{"compound": "monoclinic (P21/c) HfO2 with Al on 12.5% of the cation sites and compensating vacancies on 3.12% of the O sites, with the dopants filling adjacent cation planes in turn, normal to the polar phase's a axis", "system": "no applied stress or strain, modeled with a Hf28Al4O62 cell", "method": "r2SCAN+rVV10", "remark": "not checked against measurements", "energy relative to the polar Pca21 phase [meV per formula unit]": -61.4}